First-principles data

CCSD(T)//ωB97X-D3(BJ) run on reaction YCl2I(g) + e⁻ → YCl2⁻(g) + I(g) (remark: not checked against measurements) finished: thermodynamic energy threshold E_thr at 0 K = 2.18 eV
CCSD(T)//ωB97X-D3(BJ) run on RuI + O⁻ channel of DEA to gaseous RuOI (remark: not checked against measurements; some of this molecule's thresholds have a large triples correction; a ground state's spin is unsure) finished: thermodynamic energy threshold E_thr at 0 K = 3.39 eV
ωB97M-V//ωB97X-D3(BJ) run on gas-phase ion-pair formation e⁻ + Nb(vinyl)F4 → NbF4⁻ + C2H3⁺ + e⁻ (remark: not checked against measurements; far from the other functionals) finished: thermodynamic energy threshold E_thr at 0 K = 9.46 eV
ωB97M-V//ωB97X-D3(BJ) run on gas-phase dissociative electron attachment e⁻ + Ge(OH)(OtBu) → Ge(OH) + OtBu⁻ (remark: not checked against measurements) finished: thermodynamic energy threshold E_thr at 0 K = 2.23 eV
PBE0-D3(BJ)//ωB97X-D3(BJ) run on reaction YCl3(OH2)(g) + e⁻ → YCl3⁺(g) + H2O(g) + 2e⁻ (remark: not checked against measurements) finished: thermodynamic energy threshold E_thr at 0 K = 11.55 eV
PBE0-D3(BJ)//ωB97X-D3(BJ) run on gas-phase reaction e + MoBr(CO)2 → Mo(CO)2 + Br⁺ + 2e (remark: not checked against measurements; a ground state's spin is unsure) finished: thermodynamic energy threshold E_thr at 0 K = 15.49 eV
PBE0-D3(BJ)//ωB97X-D3(BJ) run on electron-impact ion-pair formation from gas-phase NbF5(PH3) giving NbF4(PH3)⁺ and F⁻ (remark: not checked against measurements) finished: thermodynamic energy threshold E_thr at 0 K = 9.24 eV
ωB97M-V//ωB97X-D3(BJ) run on the gas-phase ion-pair formation e⁻ + Ru(acac)3 → Ru(acac)2⁺ + acac⁻ + e⁻, acac: acetylacetonato (remark: not checked against measurements) finished: thermodynamic energy threshold E_thr at 0 K = 7.03 eV
CCSD(T)//ωB97X-D3(BJ) run on the gas-phase dissociative ionization e⁻ + ReO3 → ReO2 + O⁺ + 2 e⁻ (remark: not checked against measurements; a large triples correction) finished: thermodynamic energy threshold E_thr at 0 K = 20.02 eV
r2SCAN-D4//ωB97X-D3(BJ) run on the gas-phase ion-pair formation e⁻ + SH(OiPr) → S(OiPr)⁺ + H⁻ + e⁻ (remark: not checked against measurements) finished: thermodynamic energy threshold E_thr at 0 K = 10.67 eV
r2SCAN-D4//ωB97X-D3(BJ) run on NH2⁻ formation from gaseous InH(NH2)2 by electron-induced ion-pair dissociation, leaving InH(NH2)⁺ (remark: not checked against measurements; a structure keeps a stray imaginary mode) finished: thermodynamic energy threshold E_thr at 0 K = 9.13 eV
CCSD(T)//ωB97X-D3(BJ) run on PO2⁺ formation from gas-phase PO2Cl (e⁻ + PO2Cl → PO2⁺ + Cl + 2e⁻) (remark: not checked against measurements) finished: thermodynamic energy threshold E_thr at 0 K = 14.12 eV
r2SCAN-D4//ωB97X-D3(BJ) run on the gas-phase dissociative ionization e⁻ + Ti(NMe2)4 → Ti(NMe2)3⁺ + NMe2 + 2 e⁻ (remark: not checked against measurements) finished: thermodynamic energy threshold E_thr at 0 K = 8.73 eV
ωB97M-V//ωB97X-D3(BJ) run on the gas-phase dissociative ionization e⁻ + Mo(CO)2(PH3) → Mo(CO)2 + PH3⁺ + 2 e⁻ (remark: not checked against measurements; a ground state's spin is unsure) finished: thermodynamic energy threshold E_thr at 0 K = 11.61 eV
CCSD(T)//ωB97X-D3(BJ) run on the gas-phase ion-pair formation e⁻ + ZnH(NMe2) → Zn(NMe2)⁺ + H⁻ + e⁻ (remark: not checked against measurements) finished: thermodynamic energy threshold E_thr at 0 K = 10.18 eV
B2GP-PLYP-D3(BJ)//ωB97X-D3(BJ) run on gas-phase dissociative electron attachment e⁻ + AlH2(NEtMe2) → AlH2⁻ + NEtMe2 (remark: not checked against measurements) finished: thermodynamic energy threshold E_thr at 0 K = 0.24 eV